Crystal, System, Functional, Remark, Mean polar displacement Δ_Ti along a [Å], Mean Ti polar displacement along the b axis [Å], Mean Ti polar displacement along the c axis [Å], Point-charge polarization with formal ionic charges [μC/cm²]
rutile TiO2 with 2 Al for Ti and 1 O vacancy in 8 formula units, "lowest arrangement found, (100) film at -2% biaxial strain, space group P1, the ideal rutile cell's axes", r2SCAN+rVV10, not checked against measurements; undoped rutile TiO2 comes out much too soft; includes local shifts around the defects, 0.036, 0.030, 0.035, 10.9